Calculated properties

Q: What does PET-OMat-S (machine-learned potential) give for RuRh4Ni5 intermetallic (space group P3m1)?
A: The heat of formation is 0.09 eV atom⁻¹.

Task: estimate the DFT (LDA) result for Cu4Cd2SiGeS8 (space group Amm2) (remark: doubtful: it includes the strain energy of another functional's geometry).
Answer: heat of formation -0.60 eV atom⁻¹

Q: What does DFT-HSE06 give for W3PtS6Se2 (space group P3m1) (remark: doubtful: it includes the strain energy of another functional's geometry)?
A: The heat of formation is -0.39 eV atom⁻¹.

Task: estimate the DFT-r2SCAN result for tantalum vanadium molybdenum oxide (TaV2MoO6) (space group R3).
Answer: heat of formation -2.41 eV atom⁻¹

Q: What does rev-vdW-DF2 give for ordered WSe1.6Te0.4 (space group P3m1) (remark: doubtful: the cell isn't fully relaxed)?
A: The heat of formation is -0.20 eV atom⁻¹.

Q: What does DFT-HSE06 give for Re4Fe2PtCo3 intermetallic (space group P4mm) (remark: doubtful: it includes the strain energy of another functional's geometry)?
A: The heat of formation is 0.19 eV atom⁻¹.

Task: estimate the MS1 result for Ga3NAs2 (space group P3m1) (remark: doubtful: it includes the strain energy of another functional's geometry).
Answer: heat of formation -0.09 eV atom⁻¹

Q: What does DFT-r2SCAN give for calcium cobalt nickel silicide (Ca2Co3NiSi4) (space group C222) (remark: doubtful: it includes the strain energy of another functional's geometry)?
A: The heat of formation is -0.58 eV atom⁻¹.